Simulation summary

[r²SCAN] iridium(IV) oxide (P4_2/mnm), I bound to the Ir vacancy, I at a site neighboring 6 O: minimum I-O distance = 2.01 angstrom, distance from I to the nearest ideal Ir lattice site (vacant) = 0.00 angstrom